Computed values

monoclinic Pb₆S₂SeTe₃ (C2, No. 5) by BEEF-vdW (remark: doubtful: it includes the strain energy of another functional's geometry) => E_mix (ref. Pb₃SSe₂ and Pb₃STe₂, both C2/m) 5.819 meV atom⁻¹
monoclinic Pb₆S₂Se₃Te (C2, No. 5) by TPSSh (remark: doubtful: it includes the strain energy of another functional's geometry) => E_mix (ref. Pb₃SSe₂ and Pb₃STe₂, both C2/m) 6.110 meV atom⁻¹